compound & space group & case & method & D(E) averaged from about 0.2 eV below to about 0.2 eV above E_F [states/eV per atom] \\
\hline
LaCo4B4 & P42/n & (001) surface, 5.6 Å film & r2SCAN+rVV10 & 0.724 \\